First-principles data

Q: What does r2SCAN+rVV10 give for TiOF2·2H2O (P2_1)?
A: The ΔEf is -2.02 eV per atom.

Q: What does r2SCAN, harmonic give for AgBiF4 (P4/mmm)?
A: The minimum optical phonon frequency at q = 0 (r2SCAN, imaginary given as negative) is 57 cm-1, the largest vibrational wavenumber at the Brillouin-zone centre (r2SCAN, LO shift omitted) is 372 cm-1, the softest cell-doubling zone-boundary phonon in r2SCAN (imaginary frequencies given as negative) is 32 cm-1, the phonon ω_min (r2SCAN, negative if imaginary, else 0) is 0 cm-1, the max. phonon freq. (r2SCAN) is 422 cm-1 and the phonon DOS centroid (r2SCAN) is 181 cm-1.

Task: estimate the r2SCAN+U+rVV10 result for Ni2(Se2O7)(SeO4) (Amm2).
Answer: ΔEf -0.84 eV per atom

Q: What does a search for surface states (r2SCAN) give for MgZnBe2Te4 (Pc) (remark: may differ on a face or cut of like energy)?
A: The calculated total extent of surface states into the band gap is 0.09 eV, the calculated in-gap extent of occupied surface states above the bulk VBM is 0.00 eV and the calculated band gap narrowing due to unoccupied surface states is 0.09 eV.